Calculated properties

Task: estimate the rev-vdW-DF2//r2SCAN+rVV10 result for MoCl5 adsorbed on a full inhibitor layer of methanesulfonic acid (bound by MeSO3H → CH3SO3* + ½ H2; 6.1 per nm²), less one molecule per cell, on clean W(110) (1.48 nm² supercell) (remark: not checked against measurements).
Answer: molecular adsorption energy (negative if bound) -1.87 eV

Task: estimate the r2SCAN result for a complex of a carbon-on-oxygen substitution and a hydrogen interstitial in corundum (Al2O3) (ground-state configuration in each charge state) (remark: not checked against measurements).
Answer: transition level above valence band (0/-1) 2.94 eV, pressure coefficient of the transition level's height above the valence band (0/-1) 10 meV/GPa and pressure coefficient of the transition level's depth below the conduction band (0/-1) 40 meV/GPa

Task: estimate the a collision-limit estimate on r2SCAN-D4//PBE0-D3(BJ) result for the gas-phase reaction GaMe2(OSiH3) → GaMe(OSiH3) + Me (remark: not checked against measurements).
Answer: log10 of an upper bound on the high-pressure rate constant in s⁻¹ (200 °C) -13.9, log10 of an upper bound on the high-pressure rate constant in s⁻¹ (300 °C) -8.4 and log10 of an upper bound on the high-pressure rate constant in s⁻¹ (400 °C) -4.5

Q: What does ωB97M-V//r2SCAN+rVV10 with a CCSD(T) cluster correction give for the reaction Si3H8(g) + H* → SiH3* + Si2H6(g) (exchange with a surface group; the molecule's Si atom gives one of its own H atoms to the leaving group, and takes the surface's) at a surface Si atom that is rebonded to a step on H-terminated Si(001)-(2×1) stepped surface whose SB step edges are rebonded (4.73 nm² surface cell) (remark: not checked against measurements)?
A: The adsorption energy before reaction (negative if bound) is -0.60 eV, the reaction energy (from the separated reactants to the separated products) is -0.27 eV, the reaction energy (from the separated reactants to the adsorbed products, before desorption) is -0.69 eV and the desorption energy of the gaseous product is 0.42 eV.

Q: What does transition-state theory on r2SCAN+rVV10 (no better than guessing on published processes) give for the initial uptake of MoCl5 after the inhibitor acetylacetone (enol) (100 Pa; a layer with a one-molecule gap in each cell wherever it stays) on a-Si3N4 (4.3 NH2/nm², 4.3 NH/nm²) vs. a-SiO2 (4.1 OH/nm²) (at 10 Pa precursor) (remark: this method missed its lab check on sticking probabilities; first steps on ideal surfaces, not a film's selectivity; one patch of a glass that a learned potential made; the slab has a lower form; this approach missed its lab check on selectivity; uptake on Si3N4 may be too high; uptake on SiO2 may be too low)?
A: The log10 of the uptake rate on Si3N4 over that on SiO2 (250 °C) is 1.0, the log10 of the uptake rate on Si3N4 over that on SiO2 (400 °C) is 1.7 and the log10 of the uptake rate on Si3N4 over that on SiO2 (550 °C) is -4.9.

Task: estimate the CCSD(T)//ωB97X-D3(BJ) result for the gas-phase dissociative electron attachment e⁻ + IrCp → Ir⁻ + Cp (remark: not checked against measurements).
Answer: thermochemical threshold energy at 0 K 1.37 eV

Task: estimate the r2SCAN result for O-vacancy defect near the interface of an amorphous Al2O3 film on amorphous In3GaZn2O8 (site in the amorphous In3GaZn2O8 film, 2.8 Å off interface 2, bonds to 1 gallium, 1 indium and 1 zinc) (remark: one site in one model; shallow levels aren't counted; includes a wider rearrangement of the stack; a lower structure may be missing).
Answer: stable charge across the gap of amorphous In3GaZn2O8 2 e

Task: estimate the PBEsol result for the band of the Si-H stretch of SiH bonded to three Ge (one mode per cell) at the reacting site before the step Si-H* + HfCl4 → Si-HfCl3* + HCl on dimerized 2×1 (100) surface of Si0.5Ge0.5 with one hydrogen atom chemisorbed on each dimer atom (cell area 1.2 nm²) (remark: one random arrangement of the alloy).
Answer: harmonic wavenumber 2095 cm-1

Task: estimate the HSE06 result for oxygen-vacancy–nitrogen complex near the interface of an amorphous Al2O3 film on amorphous InGa3Zn2O8 (within non-crystalline Al2O3, 0.4 Å from interface no. 2) (remark: one site in one model; includes a wider rearrangement of the stack; an unsure charge correction; this method missed its lab check).
Answer: transition level above valence band of amorphous InGa3Zn2O8 (+4/+3) 1.82 eV and transition level above valence band of amorphous InGa3Zn2O8 (+4/+2) 1.85 eV

Task: estimate the ωB97M-V without VV10//ωB97X-D3(BJ) result for gaseous GeCl2Br (name: bromodichlorogermyl radical).
Answer: dipole moment 1.18 D

Q: What does ωB97M-V/SMD//B3LYP-D4 with no outer waters give for the aqueous conversion of [Ba(C2H6O7P2)(H2O)6] (distorted capped square antiprismatic, singlet, ligand bound by 1 alcohol OH and 2 phosphoryl O, protonated at coordinated alcohol O and phosphoryl O ×2) to [Ba(C2H6O7P2)(H2O)5] (dodecahedral, singlet, ligand bound by 1 alcohol OH and 2 phosphoryl O, protonated at coordinated alcohol O and phosphoryl O ×2) (balanced by liquid water; ligand, in any protonation state: 1-hydroxyethane-1,1-diphosphonate) (remark: not checked against measurements)?
A: The standard Gibbs energy change at 25 °C is 1.1 kJ/mol.

Task: estimate the r2SCAN result for Sb on Ga's site in GaAl7N8 in Cm (an ordered alloy).
Answer: unpaired electrons (charge +2) 0.0, unpaired electrons (charge +1) 1, unpaired electrons (charge 0) 0.0, unpaired electrons (charge -1) 1, unpaired electrons (charge -2) 0.0 and local moment on the Sb atom (charge +1, in its PAW sphere) 0.15 μB

Task: estimate the optB88-vdW//rev-vdW-DF2 result for CHNH(a) → CNH(a) + H(a) on the Ir(111) facet (remark: the same calculation in rev-vdW-DF2 missed its lab check).
Answer: activation barrier from the adsorbed reactant 1.06 eV

Q: What does PBEsol give for interstitial B at the Σ5 (310)[001] symmetric tilt grain boundary in fluorite CoSi2 (one solute atom per 0.89 nm²) (remark: not checked against measurements; the fracture surfaces are metastable)?
A: The Rice-Wang change in the work of separation per solute atom (negative if embrittling) (solute left where the cleavage finds it) is 0.00 eV.

Task: estimate the ωB97X-D3(BJ) result for the pre-reactive complex for the protonolysis reaction SnCl4 + CH3OH → Sn(CH3O)Cl3 + HCl in the gas phase (spin singlet).
Answer: entropy at 298 K and 1 bar relative to the separated reactants -137.3 J/(mol K) and total Hirshfeld charge on the first reactant's atoms -0.18 e

Q: What does LC-ωPBE-D3(BJ)/SMD//B3LYP-D4 give for the aqueous cleavage of the Si-N bond of Si(NH2)2F-NHSiH3 (a cluster model of silicon nitride) by water (helped by acetic acid) (associative pathway, 3 additional explicit waters, etchant concentration 1 mol/L) (remark: this method missed its lab check)?
A: The Gibbs energy of the reactant complex relative to the separated reactants (25 °C) is 11.2 kJ/mol, the Gibbs energy of the first transition state relative to the separated reactants (Si-O forms, 25 °C) is 26.8 kJ/mol, the Gibbs energy of the first intermediate relative to the separated reactants (adduct, 25 °C) is -6.1 kJ/mol, the Gibbs energy of the second intermediate relative to the separated reactants (adduct, 25 °C) is -27.9 kJ/mol, the Gibbs energy of the third transition state relative to the separated reactants (H transfer, 25 °C) is -15.1 kJ/mol and the Gibbs energy of the third intermediate relative to the separated reactants (adduct, 25 °C) is -28.1 kJ/mol.